Calculated properties

We ran DFT (r2SCAN) on F at the (310)[001] Σ5 STGB of bcc W (with 1.26 solute atoms per square nanometre) (remark: this method missed its lab check) and found that its E$_{seg}$ at the most stable site (reference: most stable site in bulk W, negative = bound) is -2.91 eV.